DFT results

According to r2SCAN meta-GGA, TaNb2Si2 (space group No. 127) has a magnetic moment of 0.0 μB/atom. At the r2SCAN meta-GGA level, LiSr2Nb3O10 (space group I-4m2) shows a magnetic moment of 0.0 μB/atom. According to r2SCAN meta-GGA, TiF (space group Fm-3m) has a magnetic moment of 0.0 μB/atom. According to r2SCAN+rVV10, InTeS2 (space group No. 166) has a magnetic moment of 0.0 μB/atom. According to r2SCAN+U, K6Co2O7 (space group P21/c) has a magnetic moment of 0.0 μB/atom. At the r2SCAN+U level, BaV4O9 (space group P2/c) shows a magnetic moment of 0.0 μB/atom. According to r2SCAN+U, trirutile Cr2WO6 has a magnetic moment of 0.0 μB/atom. According to r2SCAN+rVV10, PtICl (space group No. 166) has a magnetic moment of 0.0 μB/atom. According to r2SCAN meta-GGA, calcium niobium gallium silicate (space group No. 150) has a magnetic moment of 0.0 μB/atom. According to r2SCAN+rVV10, CuAl3P2Se2 (space group No. 115) has a magnetic moment of 0.0 μB/atom. According to HSE06 hybrid DFT, olivine-type cadmium orthogermanate (space group No. 62) has a magnetic moment of 0.0 μB/atom. According to HSE06 hybrid DFT, Na7Sr8Mn8CuH48 (space group Imm2) (remark: the magnetic order is undecided) has a magnetic moment of 0.1 μB/atom.